Simulation summary

MoTaS4 (P-6m2, hexagonal), neutral Cu(i), 24-atom cell | rev-vdW-DF2 | largest shift of a host atom 0.218 Å
Zn2Pt (Fm-3m, cubic), neutral B(i), 24-atom cell | r²SCAN | largest shift of a host atom 2.542 Å
C15 LaMg2 (Fd-3m, cubic), neutral Mg(i), 24-atom cell | r²SCAN | largest shift of a host atom 1.273 Å
beta-Ge3N4 (P63/m), neutral Ge interstitial, 42-atom cell | PBEsol | largest shift of a host atom 0.053 Å
zinc-blende yttrium(III) nitride, neutral N(i), 32-atom cell | PBE | largest shift of a host atom 0.996 Å
yttrium orthotantalate (I-4m2, tetragonal), neutral V(O) (next to 2 Ta), 30-atom cell | r²SCAN | largest shift of a host atom 0.115 Å
ZrHfSe4 (P-3m1, trigonal), neutral Cu(i), 24-atom cell | PBE+D3(BJ) | largest shift of a host atom 0.031 Å
MgLi (Amm2, orthorhombic), neutral H(i), under -1.5% of biaxial strain in the (10-10) plane, 32-atom cell | PBE | largest shift of a host atom 0.076 Å
AlGaMgSe4 (I-4, tetragonal), neutral Mg(i), 35-atom cell | PBEsol | largest shift of a host atom 0.243 Å
TiSn3S8 (R-3m), neutral Sn interstitial, 24-atom cell | PBEsol | largest shift of a host atom 0.303 Å
Cd2SSe (R3m, rhombohedral), neutral S(i), 28-atom cell | PBEsol | largest shift of a host atom 1.166 Å
Ca2AsH (P4/mmm, tetragonal), neutral As(i), 32-atom cell | PBEsol | largest shift of a host atom 0.810 Å
InCsO2 (P63/mmc, hexagonal), neutral In(i), 32-atom cell | PBEsol | largest shift of a host atom 1.182 Å
FeB-type hafnium monosilicide (Pnma, orthorhombic), neutral B(i), 32-atom cell | PBE | largest shift of a host atom 0.283 Å
Al2SrSi2 (P-3m1, trigonal), neutral Sr(i), 45-atom cell | PBE | largest shift of a host atom 0.270 Å
zinc-blende beryllium selenide (F-43m, cubic), neutral H(i), 54-atom cell | PBEsol | largest shift of a host atom 0.515 Å
fcc Ir (Fm-3m), neutral H interstitial, 36-atom cell | r²SCAN | largest shift of a host atom 0.044 Å
HfSnS4 (Imma), neutral H interstitial, 24-atom cell | r²SCAN | largest shift of a host atom 0.203 Å
MoWSe2Te2 (P-6m2, hexagonal), neutral W(i), 24-atom cell | rev-vdW-DF2 | largest shift of a host atom 1.183 Å
GeSi2 (P-3m1), neutral Ge interstitial, under -1.2% of biaxial strain in the (0001) plane ({111} on the underlying cubic axes), 54-atom cell | PBEsol | largest shift of a host atom 0.152 Å
orthorhombic tridymite (silicon(IV) oxide) (C2221, orthorhombic), neutral V(O) (site 2 of 3), 36-atom cell | PBEsol (remark: doubtful) | largest shift of a host atom 0.951 Å
Nb6CN2 (P-3m1, trigonal), neutral C(i), 36-atom cell | PBEsol | largest shift of a host atom 0.166 Å
SnGe3Si2N8 (Pm, monoclinic), neutral N(i), 28-atom cell | r²SCAN | largest shift of a host atom 0.503 Å
LuScSi2O7 (C2), neutral H interstitial, 33-atom cell | PBEsol | largest shift of a host atom 0.628 Å